Calculated properties

With DFT (r2SCAN), we obtain for MoW (space group Cmmm) a mean imaginary dielectric constant ε₂ due to interband transitions at wavelengths of 800 to 2500 nm of 20.
Calculations on Sc8P3NS3 (space group R-3m) with DFT (r2SCAN) yield a mean imaginary dielectric constant ε₂ due to interband transitions at wavelengths of 800 to 2500 nm of 15.
Calculations on Mn7PrO12 (space group R-3) with r2SCAN+U yield a volume per atom of 10.5 Å³/atom.
Calculations on PdZr3 (space group Cmcm) with DFT (r2SCAN) yield a bare conduction-electron plasma energy E_p of 2.60 eV, a minimum unscreened ħω_p over polarizations of 2.22 eV, a lowest plasmon frequency of 14.40 eV, a quasi-static Q_LSPR (−ε_1/ε_2) at 633 nm of 0.22, a solar absorptivity of the opaque material of 37 % and a visible light transmittance of a 10 nm film of 18 %.
With r2SCAN+rVV10, we obtain for C28H32N16 (space group P-1) a ⟨V_Bader⟩(C) of 8.9 Å3, a ⟨V_Bader⟩(H) of 6.6 Å3 and a ⟨V_Bader⟩(N) of 13.1 Å3.
Calculations on Sc2Pd3Si2 (space group Pbam) with DFT (r2SCAN) yield an imaginary part of the interband dielectric function at 3 eV of 14 and an imaginary part of the interband dielectric function at 5 eV of 8.6.
Calculations on RuScH3 (space group Cmc21) with r2SCAN shifted to the HSE06 gap yield a long-wavelength refractive index of 3.61, an optical permittivity ε_opt of 13.0, a real refractive index (589 nm) of 4.30, a Δn(λ → ∞) of 0.206, a birefringence Δn at 589 nm of 0.113 and an energy at which direct absorption first reaches 1 per micrometre of 1.71 eV.
Calculations on PtNb2Se4S2 (space group C2/m) with r2SCAN+rVV10 yield a bare conduction-electron plasma energy E_p of 2.15 eV, a minimum unscreened ħω_p over polarizations of 0.36 eV, a lowest plasmon frequency of 20.78 eV, a solar absorptivity of the opaque material of 64 %, a visible light transmittance of a 10 nm film of 40 % and a spectral extent of optical hyperbolicity of 0.53 eV.
Calculations on PdPtCl6 (space group C2/m) with r2SCAN+rVV10 yield a number of electrons in occupied 4d states per Pd atom of 8.7, a band center ε_4d − E_VBM of occupied Pd states of -2.55 eV, a number of electrons in occupied 5d states per Pt atom of 8.1, a band center ε_5d − E_VBM of occupied Pt states of -4.29 eV, a number of electrons in occupied 3p states per Cl atom of 5.3 and a band center ε_3p − E_VBM of occupied Cl states of -3.25 eV.
With DFT (r2SCAN), we obtain for Zr2TiAgN (space group P4/mmm) a number of electrons in occupied 2p states per N atom of 4.1 and an occupied N 2p band center relative to the Fermi level of -5.07 eV.
With DFT (r2SCAN), we obtain for Zn6AgTi (space group P4/mmm) a formation enthalpy of -0.11 eV/atom.
With r2SCAN shifted to the HSE06 gap, we obtain for IrPdF6 (space group R-3) a long-wavelength refractive index of 2.03, an optical permittivity ε_opt of 4.13, a real refractive index (589 nm) of 2.43, a Δn(λ → ∞) of 0.146, a birefringence Δn at 589 nm of 0.469 and an energy at which direct absorption first reaches 1 per micrometre of 2.04 eV.